Compound & Space group & System & Method & Remark & S at carrier concentration 1e+18 cm⁻³ and T = 300 K [μV/K] & S at carrier concentration 1e+19 cm⁻³ and T = 300 K [μV/K] & S at carrier concentration 1e+20 cm⁻³ and T = 300 K [μV/K] & S at carrier concentration 1e+21 cm⁻³ and T = 300 K [μV/K] \\
\hline
K2NaInP2 & Ibam & electrons & r2SCAN + SOC & - & -288 & -117 & -71 & -68 \\
La2HfN2Se2 & I4/mmm & holes & HSE06 + SOC & - & 391 & 204 & 83 & 23 \\
ScKH$_{2}$As$_{2}$O$_{8}$ & No. 15 & p-type carriers & r2SCAN + SOC & The holes are so heavy that they may hop rather than move in bands, which the calculation assumes & 771 & 572 & 374 & 179 \\
MgAl2S4 & R-3m & holes & HSE06 + SOC & - & 625 & 429 & 246 & 82 \\